Calculated properties

Within r2SCAN, lithium vanadium sulfide (Li$_{7}$V$_{5}$S$_{12}$) (space group P$\bar{1}$, No. 2) is found to have a shear modulus G of 39 GPa and a Young's modulus of 97 GPa.
stishovite (silicon(IV) oxide) (space group P4$_{2}$/mnm, No. 136) was studied in r2SCAN, where its bulk elastic modulus equals 310 GPa. When SiO2 (P42/mnm) is measured, the bulk modulus is 316 GPa (stishovite (rutile structure), 298 K, adiabatic).
intermetallic Ca$_{2}$CuIn (space group I4/mmm, No. 139) was studied in r2SCAN, where its crystallographic density D$_{x}$ equals 4.21 g/cc, its signed distance to the hull of all other phases (positive above) equals 136 meV per atom, its cohesive energy (E$_{coh}$) equals 2.85 eV/atom and its total DOS at the Fermi energy equals 0.55 per eV per atom.
Within r2SCAN, indium titanium nitride (In$_{3}$Ti$_{2}$N$_{5}$) (space group P1, No. 1) is found to have a computed band gap of 0.0 eV.
Within r2SCAN, palladium silicide (Pd$_{6}$Si) (space group Cmcm, No. 63) is found to have a ΔH$_{f}$ of -0.3 eV/atom.
Within r2SCAN, barium samarium magnesium nitride (Ba$_{2}$SmMgN$_{3}$) (space group P4/mmm, No. 123) is found to have a ΔH$_{f}$ of -0.7 eV/atom.
magnesium beryllium nitride (MgBe$_{2}$N$_{2}$) (space group P$\bar{3}$m1, No. 164) was studied in r2SCAN, where its bulk elastic modulus equals 198 GPa.
CaFe2ScN3 (space group Pmmm) was studied in r2SCAN, where its ΔH$_{f}$ equals -0.9 eV/atom.